First-principles data

With optB88-vdW//r2SCAN+rVV10, we obtain for the reaction AlMe2(OiPr) → AlC4H10O* + CH3* (AlMe2(OiPr) = isopropoxodimethylaluminium) on amorphous SiO2 with 4.1 OH per nm² (1.45 nm² cell) (remark: r2SCAN+rVV10 missed its lab check on barriers; one patch of a glass that a learned potential made; the slab has a lower form) a ΔE‡ relative to the separated reactants of 1.76 eV.
Calculations on the reaction Ni* + DME(g) → Ni(DME)* (DME = 1,2-dimethoxyethane) at a top Ni atom (originally bonded to 5 Cl) on (10-14) NiCl2 surface (surface unit cell of 1.44 nm²) with rev-vdW-DF2//r2SCAN+rVV10 (remark: not checked against measurements) yield a ΔE_uptake of the ligand of -0.95 eV.